α-cristobalite SiO2(101) with 4.9 single silanols per nm², band of the Si-O stretch of OH bonded to Si (mixed with the motion of the slab's own bonds; the higher in wavenumber of 2 such; 2 modes per cell) at the reacting site before the step O-HfCl3* + HCOOH → O-HfCl2(O2CH)* + HCl (earlier: HfCl4 binds at O-H and loses Cl as HCl), 1.6 nm² cell
functional: rev-vdW-DF2
remark: such values missed their lab check in r2SCAN+rVV10
intensity-weighted average harmonic wavenumber: 958 1/cm

wurtzite aluminium nitride, H interstitial paired with a Ge dopant on an Al site, charge 0, Cs symmetry, local vibrational mode: the highest of 3, mainly a stretch of Ge-H
functional: DFT (r2SCAN)
vibrational frequency in the harmonic approximation: 1732 1/cm
harmonic vibrational frequency of the deuterated defect (H → D): 1245 1/cm

polar orthorhombic hafnium(IV) oxide (Pca21, orthorhombic), Sc dopant on a Hf site paired with a N dopant on an O site, charge +1, at a 3-fold site of O, C1 symmetry, local vibrational mode: the only one, mainly a stretch of O-N
functional: DFT (r2SCAN)
remark: its lab check passed, but had no case like this
vibrational frequency in the harmonic approximation: 945 1/cm
harmonic wavenumber after ¹⁴N → ¹⁵N isotopic substitution at the defect N atom: 928 1/cm
¹⁸O-labelled mode wavenumber in the harmonic approximation (label replacing one ¹⁶O at 1.41 Å from the N of the defect): 921 1/cm

beta-Ga2O3 (C2/m), Be on Ga's site next to a vacancy of O, charge -1, at a 6-fold site of Ga and a 3-fold site of O, C1 but nearly Cs symmetry, local vibrational mode: the 2nd highest of 2
functional: RPBE at r²SCAN's lattice
remark: its lab check passed, but had no case like this
vibrational frequency in the harmonic approximation: 859 1/cm

Si0.5Ge0.5(100) with every dimer's Si capped by OH and its Ge by H, the OH groups on alternate sides of the row, band of the O-H stretch of OH bonded to Si (3 modes per cell) at the reacting site before the step O-H* + SiMe3(NMe2) → O-SiMe3* + HNMe2, 1.2 nm² supercell
functional: rev-vdW-DF2
remark: one random arrangement of the alloy
intensity-weighted average harmonic wavenumber: 3664 1/cm

ordered Hf0.5Zr0.5O2 (Pc, monoclinic), Y dopant on a Zr site paired with a N dopant on an O site, polar orthorhombic phase, Hf and Zr in alternate (001) planes, charge +2, at a 3-fold site of O, C1 symmetry, local vibrational mode: the only one
functional: DFT (r2SCAN)
remark: its lab check passed, but had no case like this; the structure may be metastable in r2SCAN
vibrational frequency in the harmonic approximation: 937 1/cm
harmonic wavenumber after ¹⁴N → ¹⁵N isotopic substitution at the defect N atom: 916 1/cm

hexagonal La2O3 (P-3m1), Al on La's site next to Zr on La's site, charge +1, C1 but nearly Cs symmetry, local vibrational mode: the 2nd highest of 4 found about its light atoms
functional: PBEsol at r²SCAN's lattice
remark: its lab check passed, but had no case like this
vibrational frequency in the harmonic approximation: 671 1/cm

bare Mo(110), band of the antisymmetric deformation of CH3 bonded to C (2 modes per cell) at the reacting site after the step Pt(MeCp)Me3 → Pt(MeCp)Me2* + Me*, 1.1 nm² cell
functional: r²SCAN+rVV10
remark: such values missed their lab check in r2SCAN+rVV10; other bonds also changed, which the equation doesn't show; the product may have lower forms
intensity-weighted average harmonic wavenumber: 1461 1/cm
vibrational wavenumber in the harmonic approximation with hydrogen exchanged for deuterium: 1050 1/cm